We ran the study of a defect (r2SCAN+rVV10, against HSE06's band edges, with one trapped carrier's self-interaction removed) on a Mg-for-Al substitution in monoclinic Al3SbTe2Se in Pc, No. 7 and found that its defect's formation energy in mid-gap, under the growth that favours it is 0.84 eV. We ran the study of a defect (r2SCAN+rVV10, against HSE06's band edges, with one trapped carrier's self-interaction removed) on a C-for-N substitution in orthorhombic ordered Ga0.25Al0.75N in Pmn2_1, No. 31 and found that its defect's formation energy in mid-gap, under the growth that favours it is 2.68 eV. When Zr3TiN4 in R-3m is calculated with r²SCAN, the formation energy is -1.90 eV/atom. When tetragonal GaGe3 in I-42d, No. 122 is calculated with r2SCAN+rVV10, the bulk modulus is 67 GPa.